Simulation summary

- Ba6GaSb2 [P31m], O_i^0, 27-atom host supercell, chemical potentials taken from the elemental phases: SevenNet-0 (machine-learned potential) energy of formation -4.2 eV